With DFT (LDA), we obtain for HfTi$_3$O$_8$ [C2/m] an E$_f$ of -3.7 eV/atom.
With DFT-PBEsol, we obtain for TaReS$_2$Se$_2$ [P3m1] (remark: doubtful: it includes the strain energy of another functional's geometry) an E$_f$ of -0.6 eV/atom.
With DFT (r2SCAN), we obtain for Sc$_2$InN$_3$ [C2/m] (C2/m ordering, 50% unlike pairs) an E$_f$ of -1.4 eV/atom.
With DFT-PBE, we obtain for PbGe [F$\bar{4}$3m] an E$_f$ of 0.2 eV/atom.
Calculations on VNb2WC4 [Pmm2] with revPBE (remark: doubtful: it includes the strain energy of another functional's geometry) yield an E$_f$ of -0.1 eV/atom.
With PBE+D3(BJ), we obtain for alpha-vanadium pentoxide [Pmmn] an E$_f$ of -2.2 eV/atom. Experiment gives it a formation enthalpy of -1551 kJ/mol (orthorhombic, 298 K).
Calculations on SrTiNi$_2$Bi$_2$ [R3m] with vdW-DF-cx yield an E$_f$ of -0.4 eV/atom.
With PET-OMat-S (machine-learned potential), we obtain for RuPdCo$_2$Ge$_4$ [Pm] an E$_f$ of -0.2 eV/atom.
With MACE-MPA-0 (machine-learned potential), we obtain for Al$_2$InGa$_3$N$_3$P$_3$ [P31m] an E$_f$ of -0.5 eV/atom.
With DFT-PBE, we obtain for Co$_4$SiGe$_3$ [R3] (remark: doubtful: it includes the strain energy of another functional's geometry) an E$_f$ of -0.1 eV/atom.
With DFT-PBEsol, we obtain for cubic perovskite barium hafnium sulfide an E$_f$ of -1.9 eV/atom.
With DFT-PBE, we obtain for Ti$_3$Co$_{20}$C$_6$ [Fm$\bar{3}$m] an E$_f$ of -0.1 eV/atom.
Calculations on Bi$_3$PO$_7$ [P$\bar{1}$] with DFT-PBE yield an E$_f$ of -1.4 eV/atom.
Calculations on chalcopyrite zinc germanium arsenide with DFT-PBE yield an E$_f$ of -0.2 eV/atom. In the lab, ZnGeAs2 (I-42d) shows a formation enthalpy of -73.2 kJ/mol, or -0.19 eV/atom.
With DFT-PBE, we obtain for Zr$_3$Mo$_2$CrN$_6$ [P3m1] (remark: not the ground state; doubtful: it includes the strain energy of another functional's geometry) an E$_f$ of -0.8 eV/atom.
With DFT-PBEsol, we obtain for GeSc4Te7 [P-3m1] (remark: doubtful: it includes the strain energy of another functional's geometry) an E$_f$ of -1.0 eV/atom.
Calculations on Mo4Se7Te [Cm] with r2SCAN+D3(BJ) yield an E$_f$ of -0.7 eV/atom.
With DFT (LDA), we obtain for Zn$_2$PBr [P3m1] an E$_f$ of -0.4 eV/atom.
With DFT (LDA), we obtain for Ga$_3$SbAs$_2$ [P3m1] (remark: doubtful: it includes the strain energy of another functional's geometry) an E$_f$ of -0.2 eV/atom.
Calculations on Mg2CdZnS4 [I-42m] with DFT (LDA) yield an E$_f$ of -1.1 eV/atom.
With PBE+SOC, we obtain for TaNb [Cmmm] an E$_f$ of 0.0 eV/atom.
With vdW-DF-cx, we obtain for Al$_3$N$_2$Sb [P3m1] an E$_f$ of -0.9 eV/atom.
Calculations on Ba$_2$GaTaO$_6$ [P4/mmm] with DFT-PBE yield an E$_f$ of -2.8 eV/atom.
Calculations on ErFe2Co6As5 [Pmmn] with DFT-PBE yield an E$_f$ of -0.3 eV/atom.